Calculated properties

r²SCAN with spin-orbit coupling run on defect chalcopyrite HgIn2Te4 (I-4) finished: r2SCAN k-linear spin-splitting coefficient at the CBM = 0.26 eV Å, r2SCAN Rashba fraction of the CBM spin texture = 0.00 %, fraction of the CBM spin texture along a single axis (r2SCAN) = 50 %, overall weight of one spin axis in the CB-edge spin texture with the r2SCAN meta-GGA = 50 %, valley splitting Δv of the valence band edge at the r²SCAN level = 0.000 meV